DFT results

Within mBEEF, a tetragonal Ca1 Mn1 Sb2(100) slab [P4/nmm] (10.7 Å film) (remark: not the ground state) is found to have a density of states within about 0.2 eV of the Fermi level of 0.690 states/eV per atom, a spin polarisation near the Fermi level of 1.82 % and a largest spin moment on one atom of 3.661 μB.
Within GGA-PBEsol, a (10-10) film of MgRh2 (about 13 Å thick, with Cd for the outermost Mg) is found to have a density of states within about 0.2 eV of the Fermi level of 0.918 states/eV per atom.
TaRh3 [P63/mmc] was studied in GGA-PBEsol, where its density of states within about 0.2 eV of the Fermi level equals 0.646 states/eV per atom.
A thin (100)-oriented layer of Al1 Pt8 (about 8 Å thick ({110} on the underlying cubic axes), with Cu for the outermost Pt) was studied in r2SCAN meta-GGA, where its density of states within about 0.2 eV of the Fermi level equals 0.542 states/eV per atom.
Within HSE03, a tetragonal disilicon carbide(110) slab [I4₁/amd] (6.9 Å film) is found to have a density of states within about 0.2 eV of the Fermi level of 0.139 states/eV per atom.
Within HSEsol, tetragonal Co5 Cu1 Ti4 [P4/mmm] is found to have a density of states within about 0.2 eV of the Fermi level of 0.561 states/eV per atom.
NbW4 [C2/m] was studied in HSE06 hybrid DFT, where its density of states within about 0.2 eV of the Fermi level equals 0.317 states/eV per atom.
hexagonal Al1 Ni1 Yb1 [P-62m] was studied in HSE06 hybrid DFT, where its density of states within about 0.2 eV of the Fermi level equals 0.470 states/eV per atom.
a tetragonal Co1 Ir2 Zn1(110) slab [P4mm] (7.6 Å film) was studied in HSEsol, where its density of states within about 0.2 eV of the Fermi level equals 0.486 states/eV per atom, its spin polarisation near the Fermi level equals 6.89 % and its largest spin moment on one atom equals 2.118 μB.
an orthorhombic In5 Ta1 Ti6(010) slab [Cmmm] (13.1 Å film) was studied in HSE06 hybrid DFT, where its density of states within about 0.2 eV of the Fermi level equals 0.808 states/eV per atom.
a tetragonal Cu1 Ti1 W1(100) slab [P4/nmm] (7.8 Å film) was studied in HSE06 hybrid DFT, where its density of states within about 0.2 eV of the Fermi level equals 0.622 states/eV per atom.
a hexagonal Ge1 Rh1 Ti1(10-10) slab [P6₃/mmc] (11.2 Å film) was studied in r2SCAN+D3(BJ), where its density of states within about 0.2 eV of the Fermi level equals 0.685 states/eV per atom.